Simulation summary

| crystal | space group | case | functional | remark | result |
|---|---|---|---|---|---|
| 4-layer stack of MoSi2N4 in AbBcBbA BcCaCcB AbBcBbA BcCaCcB stacking | - | site order: bottom to top, uppercase = anion | rev-vdW-DF2 with spin-orbit coupling | not checked against measurements | wavefunction weight on layer 1 from the bottom at the conduction band edge Ec 0.00 %; wavefunction weight on layer 2 from the bottom at the conduction band edge Ec 100 %; wavefunction weight on layer 3 from the bottom at the conduction band edge Ec 0.00 %; wavefunction weight on layer 4 from the bottom at the conduction band edge Ec 0.00 % |
| gaseous SiMe3(dmae) | - | name: (2-dimethylaminoethoxy)trimethylsilane | ωB97X-D3(BJ) | - | Hirshfeld atomic charge of Si 0.43 e; Hirshfeld charge on each CH3 ligand -0.10 e; Hirshfeld charge on the 2-dimethylaminoethoxo ligand -0.13 e |
| gas-phase dissociation Pd(allyl)(NH2) → Pd(NH2) + allyl | - | - | CCSD(T)//ωB97X-D3(BJ) | not checked against measurements | bond dissociation energy at 0 K 3.03 eV |
| 4H-SiC | - | Be_C center, at the k site of C, total magnetic moment 3 μ_B for q = +1 and 2 μ_B for q = 0 | r2SCAN | one charge is never the lowest (negative U); the same atoms are lower as another defect; the spin is unsure; such barriers missed their lab check, and real ones can be far lower | activation barrier for capture of an electron at charge +1, Marcus model 1.26 eV; classical barrier for hole capture at charge state 0 (configuration-coordinate diagram) 0.08 eV; nonradiative hole capture barrier in the Marcus approximation, charge state 0 before capture 0.07 eV |
| Ta_3/α-cristobalite SiO₂(101) with 4.9 single Si–OH groups per nm² | - | no reaction with the surface | r2SCAN+rVV10 | this method missed its lab check; may include a change of the surface itself; a much lower form may have been missed; rests on an intact structure that is metastable against reacting with the surface; the heaped form may be barely stable, or a saddle | energy of the heaped or upright form less the flat-lying form 0.97 eV |
| clean Ru(0001) | - | reaction Ru(EtCp)2 → C14H17Ru* + H* (by C-H scission; Ru(EtCp)2 = bis(ethylcyclopentadienyl)ruthenium) at a full inhibitor layer of benzaldehyde (bound by benzaldehyde → C7H5O* + ½ H2; 2.5 per nm²), less one molecule per cell,, surface cell area 1.57 nm², p = 10 Pa | transition-state theory on r2SCAN+rVV10 | not checked against measurements; assumes that the H is carried off; with estimated vibrations | lg(r_net / s⁻¹) per site, competing pathways excluded, T = 150 °C 4.2; lg(r_net / s⁻¹) per site, competing pathways excluded, T = 250 °C 4.1; lg(r_net / s⁻¹) per site, competing pathways excluded, T = 350 °C 4.1 |
| Si2N2O | Cmc21 | B on Si's site, charge 0, spin 1/2, about C1 symmetry | DD-PBE0 on HSE06 geometries | - | integrated spin density summed over all B sites -0.01 electrons; integrated spin density summed over all N sites 0.94 electrons; integrated spin density summed over all O sites 0.07 electrons; integrated spin density summed over all Si sites 0.00 electrons |
| gas-phase dissociative electron attachment e⁻ + HNMe2 → CH2NHMe + H⁻ | - | parent molecule: dimethylamine | CCSD(T)//ωB97X-D3(BJ) | not checked against measurements | thermodynamic threshold energy at 0 K 3.20 eV |